{"compound": "amorphous SiO2 surface at a coverage of 4.1 OH per nm²", "system": "S atom (in CH3O3S; bonded to 3 O and C) of the adsorbed product of the step OH* + MeSO3H → O3SMe* + H2O, at a coverage of 0.69/nm²", "method": "HSE06 ΔSCF on r2SCAN+rVV10 geometries", "remark": "its lab check passed, but had no case like this; one small patch, and a learned potential made the glass; the surface is metastable, as it has a lower form; the product may have lower forms", "core-level S 2p3/2 binding energy (from the vacuum level of the adsorbate-free surface, calibrated to one measured line) [eV]": 175.13}
{"compound": "uncovered (0001) face of ruthenium", "system": "S atom (in CH3O2S; bonded to 2 O and C, and to Ru of the surface) of reacted MeSO3H (split into CH3O2S (on Ru) and OH (on Ru)), at a coverage of 0.99/nm²", "method": "PBEsol ΔSCF on r2SCAN+rVV10 geometries", "remark": "its lab check passed, but had no case like this; other products may be lower", "core-level S 2p3/2 binding energy (from the Fermi level, calibrated to one measured line) [eV]": 166.10}
{"compound": "bare RuAl(110) surface", "system": "S atom (in OS; bonded to O, and to 2 Ru of the surface) of reacted SOCl2 (split into OS (on Al and Ru) and 2 × Cl (on Al and Ru)), at a coverage of 1.00/nm²", "method": "PBEsol ΔSCF on r2SCAN+rVV10 geometries", "remark": "its lab check passed, but had no case like this; other products may be lower", "core-level S 2p3/2 binding energy (from the Fermi level, calibrated to one measured line) [eV]": 163.11}
{"compound": "uncovered (111) face of iridium", "system": "S atom (bonded to 2 H, and to Ir of the surface) of intact adsorbed H2S, at a coverage of 0.98/nm²", "method": "r2SCAN ΔSCF on r2SCAN+rVV10 geometries", "remark": "at best metastable, as a reacted form is lower", "core-level S 2p3/2 binding energy (from the Fermi level, calibrated to one measured line) [eV]": 163.95}
{"compound": "OH-terminated m-HfO2(-111) (terminal OH: 2.3 nm⁻², bridging OH: 2.3 nm⁻²)", "system": "S atom (bonded to H and C, and to Hf of the surface; donating an H bond to O) of intact adsorbed HexSH, at a coverage of 0.76/nm²", "method": "PBEsol ΔSCF on r2SCAN+rVV10 geometries", "remark": "its lab check passed, but had no case like this", "core-level S 2p3/2 binding energy (from the vacuum level of the adsorbate-free surface, calibrated to one measured line) [eV]": 168.25}
{"compound": "uncovered (110) face of tungsten", "system": "S atom (bonded to H and C, and to 2 W of the surface) of intact adsorbed PhSH, at a coverage of 0.88/nm²", "method": "r2SCAN ΔSCF on r2SCAN+rVV10 geometries", "remark": "its lab check passed, but had no case like this; at best metastable, as a reacted form is lower", "core-level S 2p3/2 binding energy (from the Fermi level, calibrated to one measured line) [eV]": 164.21}
{"compound": "amorphous Al2O3 with 7.2 OH per nm²", "system": "S atom (in F2S; bonded to 2 F, and to O of the surface) of reacted SF4 (split into F2OS (with O from the slab, with no bond to the surface), HF (with H from the slab, with no bond to the surface) and F (on Al)), coverage 0.90 per nm²", "method": "PBEsol ΔSCF on r2SCAN+rVV10 geometries", "remark": "its lab check passed, but had no case like this; one small patch, and a learned potential made the glass; the surface is metastable, as it has a lower form; other products may be lower; less sure, as electrons probably drifted into a level that the hole pulls down", "core-level S 2p3/2 binding energy (from the vacuum level of the adsorbate-free surface, calibrated to one measured line) [eV]": 173.68}
{"compound": "clean NiSi(010) surface (indexed in Pnma with b as the shortest axis)", "system": "S atom (bonded to H and C, and to Ni of the surface) of intact adsorbed EtSH, at a coverage of 0.89/nm²", "method": "PBEsol ΔSCF on r2SCAN+rVV10 geometries", "remark": "its lab check passed, but had no case like this; the thin slab distorts; the surface is metastable, as it has a lower form; at best metastable, as a reacted form is lower", "core-level S 2p3/2 binding energy (from the Fermi level, calibrated to one measured line) [eV]": 163.71}
{"compound": "bare TiN(100)", "system": "S atom (bonded to H and C, and to Ti of the surface) of intact adsorbed BuSH, coverage 0.86 per nm²", "method": "RPBE ΔSCF on r2SCAN+rVV10 geometries", "remark": "its lab check passed, but had no case like this", "core-level S 2p3/2 binding energy (from the Fermi level, calibrated to one measured line) [eV]": 164.28}
{"compound": "bare Mo(110)", "system": "S atom (in C2H5S; bonded to C, and to 3 Mo of the surface) of the adsorbed product of the step EtSH → SEt* + H* (EtSH dissociates at a bond to H), coverage 0.89 per nm²", "method": "PBEsol ΔSCF on r2SCAN+rVV10 geometries", "remark": "its lab check passed, but had no case like this; the product may have lower forms", "core-level S 2p3/2 binding energy (from the Fermi level, calibrated to one measured line) [eV]": 162.86}
{"compound": "gaseous sulfur tetrafluoride (SF4)", "system": "S atom (bonded to 4 F), free gas-phase molecule", "method": "r2SCAN ΔSCF on r2SCAN+rVV10 geometries", "core-level S 2p3/2 binding energy (from the vacuum level, calibrated to one measured line) [eV]": 177.40, "core-level S 2p3/2 binding-energy shift (relative to S bonded to 2 H in gaseous H2S) [eV]": 7.20, "initial-state part of the S 2p3/2 shift (relative to S bonded to 2 H in gaseous H2S) [eV]": 7.00, "final-state (screening) part of the S 2p3/2 shift (relative to S bonded to 2 H in gaseous H2S) [eV]": 0.20}
{"compound": "bare GaN(10-10) surface", "system": "S atom (in SH; bonded to H, and to Ga of the surface) of reacted H2S (split into SH (on Ga) and H (on N)), at a coverage of 1.01/nm²", "method": "HSE06 ΔSCF on r2SCAN+rVV10 geometries", "remark": "its lab check passed, but had no case like this; other products may be lower", "core-level S 2p3/2 binding energy (from the vacuum level of the adsorbate-free surface, calibrated to one measured line) [eV]": 166.94}